Simulation summary

dissociative electron ionisation of an isolated MoO(NH2)2 molecule giving neutral Mo(NH2)2, O⁺ and 2 outgoing electrons; ωB97M-V//ωB97X-D3(BJ) (remark: not checked against measurements; a ground state's spin is unsure); minimum energy thermochemically required for the reaction at 0 K 20.31 eV
interstitial H in amorphous In-Ga-Zn oxide (In:Ga:Zn = 3:1:2), mean over O sites bonded to 2 Ga + 1 Zn; r2SCAN (remark: a learned potential made the glass; not checked against measurements); site energy relative to the O-site mean in charge state +1 -0.03 eV
a-ZrO2, one Ne atom, lowest-energy interstitial site of one cell, centre 2.32 Å from the nearest pristine host atom, shortest contact with the host Ne···O 2.48 Å; r²SCAN on r²SCAN+rVV10 geometries (remark: not checked against measurements; a learned potential made the glass); incorporation energy relative to the isolated gas species (negative if bound) 0.38 eV
amorphous Ga2O3, Ga atom (bonded to 4 O at 1.80 to 1.86 Å), non-defective cell, melt-quench realization 2; LAK on r²SCAN geometries (remark: such values missed their lab check; a learned potential made the glass); C_Q(⁷¹Ga) 11.3 MHz
clean molybdenum (110) versus OH-terminated amorphous SiO2 (4.1 OH/nm²), initial uptake of bis(cyclopentadienyl)dihydridomolybdenum after the inhibitor (dimethylamino)trimethylsilane (100 Pa; a full layer wherever it stays), precursor pressure at the surface 10 Pa; transition-state theory on optB88-vdW//r²SCAN+rVV10 (no better than guessing on published processes) (remark: r2SCAN+rVV10 missed its lab check on sticking probabilities; first steps on ideal surfaces, not a film's selectivity; one patch of a glass that a learned potential made; the slab has a lower form; this approach missed its lab check on selectivity; uptake on Mo(110) is rough; uptake on SiO2 is rough); lg of the substrate-to-substrate uptake rate ratio, Mo(110) divided by SiO2, T = 150 °C 31.4; lg of the substrate-to-substrate uptake rate ratio, Mo(110) divided by SiO2, T = 250 °C 25.3
a-HfO2 on a-SiO2, O atom (bonded to 3 Hf at 2.05 to 2.29 Å; 2.8 Å from the defect's centre; 1.7 Å into the amorphous HfO2 from the interface) at Ti on Hf's site (charge -3; spin moment 1 μB; at the interface) in a stack; PBEsol ΔSCF on HSE06 geometries (remark: atoms' shifts narrowly missed their lab check; one small model of the interface; the mean of any spin-split line; includes a wider rearrangement of the stack; atoms move off their sites); O 1s binding energy shift with respect to the same atom without the defect -1.87 eV
free-standing 2H-MoSe2 monolayer with Te at the Se site; HSE06 (remark: such sites, shapes and spins missed their lab check); total magnetic moment (spin only) in charge state 0 0.0 Bohr magnetons; distance from Te to the nearest Mo atom, charge state q = 0 2.69 Å; Bader net charge on tellurium in charge state 0 -0.19 e
gas-phase CHBrI2 fragmenting into CBrI2 and atomic hydrogen; PBE0-D3(BJ)//ωB97X-D3(BJ) (remark: not checked against measurements); bond cleavage energy at 0 K 3.72 eV
AlHMe2 adsorbed on hydroxylated α-Al2O3(0001), with 15.3 bridging OH per nm², molecular adsorption, coverage 0.73 nm⁻²; ωB97M-V//r²SCAN+rVV10 (remark: not checked against measurements; counts from the monomer, though the vapour can be largely dimers); adsorbate binding energy Eb (more negative = stronger binding) -1.84 eV
O⁻ production by DEA to gas-phase ZrOI2 with ZrI2 as the neutral fragment; B2GP-PLYP-D3(BJ)//ωB97X-D3(BJ) (remark: not checked against measurements); minimum energy thermochemically required for the reaction at 0 K 6.37 eV
Si(100)-(2×1), with one H on each dimer atom, reaction pyridine → C5H5N* (in which the surface's Si-Si bond parts), 1.18 nm² cell; optB88-vdW//r²SCAN+rVV10 (remark: r2SCAN+rVV10 missed its lab check on barriers); reaction barrier from the adsorbed state 0.81 eV; transition-state energy relative to the separated reactants 0.45 eV
Cu(C5H7O2)2(cr), crystal of discrete molecules packed in P21/c, 2 f.u. in the primitive cell; rev-vdW-DF2; average length of the Cu–O bonds 1.938 Å; shortest intermolecular C···H distance 2.70 Å; shortest intermolecular O···H distance 2.47 Å; shortest intermolecular O···C distance 3.17 Å; shortest intermolecular Cu···C distance 3.07 Å
AlCl2I adsorbed on the Al/Sc termination of Al3Sc(111); RPBE//rev-vdW-DF2 (remark: the same calculation in rev-vdW-DF2 missed its lab check on binding energies; some starts fell apart, so it may be short-lived); ΔG_ads (harmonic approximation, 200 °C, 10 Pa) 0.10 eV; ΔG_ads (harmonic approximation, 300 °C, 10 Pa) 0.35 eV; ΔG_ads (harmonic approximation, 400 °C, 10 Pa) 0.61 eV
rhodium silicide in Pnma, no. 62, isolated [010] wire in vacuum, 0.75 nm in diameter,, 10-atom Rh5Si5 repeat unit; PBEsol on rescaled r²SCAN geometries (remark: not checked against measurements); per-atom excess energy E_exc vs. bulk (0 K) 1.127 eV/atom; excess energy per unit nominal surface area at 0 K 2.50 J/m²
wurtzite-type AlN(0001) capacitor with Al-terminated NiAl(001) electrodes at zero bias, 8 cation planes thick, CsCl-type NiAl strained to fit the film, abrupt single-domain model, at the interface that the polarization points away from; r²SCAN+rVV10 (remark: not checked against measurements; the electrode is strained by up to 6.0%); surface density of contacts between the film's N and the electrode's Al 10.3 per nm²; d_min(N_film–Al_electrode) 1.93 Å; average N(film)–Al(electrode) bond length 1.96 Å; Al(film)–Al(electrode) contacts per unit interface area 6.9 per nm²; minimum Al–Al contact distance across the film/electrode interface 2.84 Å; ⟨d⟩ of Al(film)–Al(electrode) contacts 2.85 Å
bare Ru(0001), bis(ethylcyclopentadienyl)ruthenium adsorbed on a full inhibitor layer of butanethiol (bound by BuSH → C4H9S* + ½ H2; 5.7 per nm²), 1.57 nm² cell; transition-state theory on optB88-vdW//r²SCAN+rVV10 (remark: not checked against measurements; with estimated vibrations); log10 of the first-order rate constant for molecular desorption in s⁻¹ at 150 °C 10.7; log10 of the first-order rate constant for molecular desorption in s⁻¹ at 250 °C 12.1; log10 of the first-order rate constant for molecular desorption in s⁻¹ at 350 °C 13.1
the gas-phase reaction Pb(NMe2)3 → Pb(NMe2)2 + NMe2; a collision-limit estimate on PBE0-D3(BJ) (remark: not checked against measurements; at the collision or kT/h limit); upper bound on log10(k∞/s⁻¹) at 300 °C 13.1
gaseous NbF5(OH2)⁻, doublet, anion of: aquapentafluoroniobium; ωB97X-D3(BJ); minimum Nb–F distance between central atom and ligand 1.901 Å; max. central atom-ligand distance d(Nb-F) 2.030 Å; r(Nb-O) 2.410 Å; min ∠F-Nb-F 87 deg; largest fluorine–niobium–fluorine bond angle 173 deg; smallest angle subtended at niobium by its fluorine and oxygen neighbours 72 deg
gas-phase dissociative electron attachment e⁻ + LuMe3 → LuMe2 + CH3⁻; r²SCAN-D4//ωB97X-D3(BJ) (remark: not checked against measurements); minimum energy thermochemically required for the reaction at 0 K 2.76 eV
the reaction Si(CH3)2(OC(CH3)(CHC(CH3)(O)))* → Si(CH3)(OC(CH3)(CHC(CH3)(O)))* + CH3* on Ir(111); harmonic transition-state theory on rev-vdW-DF2 (remark: this method missed its lab check on barriers); decadic logarithm of the forward rate coefficient in s⁻¹ at 200 °C 9.5; decadic logarithm of the forward rate coefficient in s⁻¹ at 300 °C 10.0; decadic logarithm of the forward rate coefficient in s⁻¹ at 400 °C 10.3; 300 °C reverse rate constant per site at unit coverages, log10(k/s⁻¹) 5.7
VCp2 adsorbed on α-cristobalite SiO2(101) with 4.9 single silanols per nm², coverage 0.61 per nm², intact; r²SCAN+rVV10 (remark: this method missed its lab check); adsorbate binding energy Eb (more negative = stronger binding) -0.71 eV
reactant complex of the gas-phase reaction Mo(MeCp)(CO)2(NO) + C6H5OH → Mo(OC6H5)(CO)2(NO) + MeCpH, singlet; second reactant: a molecular model of a phenolic hydroxyl; surface modeled: an oxidised carbon mask, or a resist; MeCpH: 1-methylcyclopentadiene; ωB97X-D3(BJ); entropy with respect to the infinitely separated reactants (298 K, 1 bar) -183.0 J/(mol K); sum of Hirshfeld charges on the atoms of the first reactant 0.00 e
reaction Mo(C6H6)2* → Mo(cyclo[CCHCHCHCHCH])(C6H6)* + H* on Si-terminated tetragonal MoSi2(112) precovered with 15.7 Si per nm², slab area 1.65 × 10⁻¹⁴ cm² per cell; harmonic transition-state theory on r²SCAN+rVV10//rev-vdW-DF2 (remark: the same calculation in rev-vdW-DF2 missed its lab check on clean surfaces' barriers; the surface itself rearranges; the layer rearranges into a lower form than its reference; the search may have missed a lower arrangement of the layer; the layer is metastable; the barrier may be too low, as DFT didn't follow the whole path; no saddle, as the path falls straight to the products; may be too fast, as any rise to the separated fragments isn't counted); decadic logarithm of the forward rate coefficient in s⁻¹ at 200 °C 13.0; decadic logarithm of the forward rate coefficient in s⁻¹ at 300 °C 13.1; decadic logarithm of the forward rate coefficient in s⁻¹ at 400 °C 13.0; log10 of the reactive sticking probability at 300 °C 0.0
second transition state in the aqueous cleavage of the Sn-O bond of Sn(OH)3-OSi(OH)3 (a cluster model of a silicate of Sn) by HF with H3O⁺, 3 further explicit waters, etchant at 1 mol/L, its parts already together, a path on which the metal first binds the new group; at this point: 2 H transfers; ωB97M-V/SMD//B3LYP-D4; Sn-O Wiberg bond order (bond to the leaving group) 0.40; IAO charge on the central Sn atom 2.03 e; partial charge on the leaving oxygen from intrinsic atomic orbital analysis -0.94 e